bare TiN(100) vs. a-SiO2, σ(OH) = 4.1 nm⁻², initial uptake of bis(ethylbenzene)molybdenum after the inhibitor butanethiol (100 Pa; a layer with a one-molecule gap in each cell wherever it stays), under 10 Pa of precursor; transition-state theory on r2SCAN+rVV10 (no better than guessing on published processes) (remark: this method missed its lab check on sticking probabilities; first steps on ideal surfaces, not a film's selectivity; one patch of a glass that a learned potential made; the limits are for a further step that takes 1 s or no time; the slab has a lower form; this approach missed its lab check on selectivity; uptake on SiO2 is rough; uptake on TiN(100) is rough); lower limit of log10(uptake rate on TiN(100) / uptake rate on SiO2) at 150 °C -32.0; lower limit of log10(uptake rate on TiN(100) / uptake rate on SiO2) at 250 °C -25.9; lower limit of log10(uptake rate on TiN(100) / uptake rate on SiO2) at 350 °C -21.7; upper limit of the common logarithm of the ratio of the uptake rate on the (100) surface of TiN to that on SiO2 at 150 °C -30.6; upper limit of the common logarithm of the ratio of the uptake rate on the (100) surface of TiN to that on SiO2 at 250 °C -22.1; upper limit of the common logarithm of the ratio of the uptake rate on the (100) surface of TiN to that on SiO2 at 350 °C -16.3